PET-MAD-S 1.6 (machine-learned potential) gives Ba$_{2}$Pt$_{2}$Pd$_{2}$Sb$_{3}$ in I$\bar{4}$m2 a lowest optical-branch frequency at the BZ center (negative for an imaginary mode) of 41.96 cm^-1.
DFT (PBEsol) gives PtNi7B4 in Cmm2 a lowest optical-branch frequency at the BZ center (negative for an imaginary mode) of 81.16 cm^-1.
PET-MAD-S 1.6+D3(BJ) (machine-learned potential) predicts that silver tetrachloroaurate (AgAuCl$_{4}$) in C2/m has a lowest optical-branch frequency at the BZ center (negative for an imaginary mode) of -28.68 cm^-1.
r2SCAN meta-GGA gives Nb$_{7}$Mo in I4/mmm a lowest optical-branch frequency at the BZ center (negative for an imaginary mode) of 105.9 cm^-1.
DFT (PBEsol) gives LaCsSe2 in R-3m a lowest optical-branch frequency at the BZ center (negative for an imaginary mode) of 53.02 cm^-1.
DFT (PBEsol) predicts that GaBPAs in Pmm2 has a lowest optical-branch frequency at the BZ center (negative for an imaginary mode) of 124.8 cm^-1.
PET-OMat-S (machine-learned potential) gives Nb$_{2}$Ir$_{5}$Mn in Amm2 a lowest optical-branch frequency at the BZ center (negative for an imaginary mode) of 90.37 cm^-1.
DFT (PBEsol) predicts that magnesium tin nitride (MgSnN$_{2}$) in Cm has a lowest optical-branch frequency at the BZ center (negative for an imaginary mode) of 101.2 cm^-1.
PET-MAD-S 1.6+D3(BJ) (machine-learned potential) gives Zr$_{2}$TiSn$_{2}$Se$_{10}$ in P3m1 a lowest optical-branch frequency at the BZ center (negative for an imaginary mode) of 13.59 cm^-1.
MACE-MPA-0 (machine-learned potential) predicts that AgInAl$_{2}$O$_{4}$ in P$\bar{6}$m2 has a lowest optical-branch frequency at the BZ center (negative for an imaginary mode) of 53.88 cm^-1.
PET-MAD-S 1.6+D3(BJ) (machine-learned potential) predicts that C$_{6}$H$_{8}$N$_{2}$ in P2$_{1}$/c (6 GPa) has a lowest optical-branch frequency at the BZ center (negative for an imaginary mode) of 105.7 cm^-1.
PET-OMat-S (machine-learned potential) gives FeCoSn in P3m1 a lowest optical-branch frequency at the BZ center (negative for an imaginary mode) of 117.3 cm^-1.
r2SCAN meta-GGA gives W$_{3}$C$_{2}$ in Cmcm a lowest optical-branch frequency at the BZ center (negative for an imaginary mode) of 41.27 cm^-1.
DFT (PBEsol) predicts that NaSb$_{3}$O$_{4}$Br$_{2}$ in Amm2 has a lowest optical-branch frequency at the BZ center (negative for an imaginary mode) of 72.97 cm^-1, an average electronic part of the relative permittivity of 6.211 and a direction-averaged n(0) of 2.492.
PET-OMat-S (machine-learned potential) gives MnPdNiGa in I$\bar{4}$m2 a lowest optical-branch frequency at the BZ center (negative for an imaginary mode) of 115.0 cm^-1.
DFT (PBEsol) predicts that Zn$_{2}$Si$_{2}$P$_{3}$Sb in C2 has a lowest optical-branch frequency at the BZ center (negative for an imaginary mode) of 80.14 cm^-1.
r2SCAN+D3(BJ) gives C$_{10}$H$_{10}$Cl$_{4}$N$_{2}$Pt in C2/m (6 GPa) a lowest optical-branch frequency at the BZ center (negative for an imaginary mode) of 79.59 cm^-1.
DFT-LDA gives Rh$_{2}$CoSi in I4/mmm a lowest optical-branch frequency at the BZ center (negative for an imaginary mode) of 108.7 cm^-1.
DFT (PBEsol) gives WRu$_{5}$Si$_{4}$ in P4/mmm a lowest optical-branch frequency at the BZ center (negative for an imaginary mode) of 47.04 cm^-1.
MACE-MPA-0 (machine-learned potential) predicts that Sc4In3Ge in Pmm2 has a lowest optical-branch frequency at the BZ center (negative for an imaginary mode) of 39.27 cm^-1.
DFT (PBEsol) gives Ag5Zn3 in P2/m a lowest optical-branch frequency at the BZ center (negative for an imaginary mode) of 51.99 cm^-1.
DFT-LDA predicts that Fe$_{2}$CoGe in F$\bar{4}$3m has a lowest optical-branch frequency at the BZ center (negative for an imaginary mode) of 223.8 cm^-1.
DFT (PBEsol) gives Li$_{9}$NTe$_{3}$ in Pm$\bar{3}$m a lowest optical-branch frequency at the BZ center (negative for an imaginary mode) of 91.31 cm^-1, an average electronic part of the relative permittivity of 5.853, a strong optical absorption onset E$_{onset}$ at 10 μm⁻¹ of 3.443 eV, a R(589 nm) of 22.23 %, an index of refraction at 589 nm of 2.784 and a k (589 nm) of 0.010.
PET-OMat-S (machine-learned potential) predicts that Y$_{6}$AlN$_{7}$ in I4/mmm has a lowest optical-branch frequency at the BZ center (negative for an imaginary mode) of -309.8 cm^-1.
DFT (PBEsol) predicts that U$_{3}$Si$_{2}$C$_{2}$ in I4/mmm has a lowest optical-branch frequency at the BZ center (negative for an imaginary mode) of 76.62 cm^-1.
PET-OMAD-S+D3(BJ) (machine-learned potential) predicts that C12H10N2Te2 in P1 has a lowest optical-branch frequency at the BZ center (negative for an imaginary mode) of 45.82 cm^-1.
PET-MAD-S 1.6 (machine-learned potential) predicts that Pb$_{3}$CdS$_{4}$ in Pmn2$_{1}$ has a lowest optical-branch frequency at the BZ center (negative for an imaginary mode) of 32.99 cm^-1.
PET-OMat-S (machine-learned potential) predicts that Hf$_{2}$MnFeIr$_{2}$Al$_{2}$ in P$\bar{4}$m2 has a lowest optical-branch frequency at the BZ center (negative for an imaginary mode) of 98.12 cm^-1.
PET-MAD-S 1.6 (machine-learned potential) predicts that HfNbGaC in Pm has a lowest optical-branch frequency at the BZ center (negative for an imaginary mode) of 84.99 cm^-1.
MACE-MPA-0 (machine-learned potential) gives Ru$_{3}$Ni$_{2}$Co$_{2}$ in R$\bar{3}$m a lowest optical-branch frequency at the BZ center (negative for an imaginary mode) of 68.89 cm^-1.
PET-OMat-S (machine-learned potential) predicts that CdScAlS$_{2}$Te$_{2}$ in C2 has a lowest optical-branch frequency at the BZ center (negative for an imaginary mode) of 42.91 cm^-1.
MACE-MPA-0 (machine-learned potential) gives MoMn3 in Cmcm a lowest optical-branch frequency at the BZ center (negative for an imaginary mode) of 94.46 cm^-1.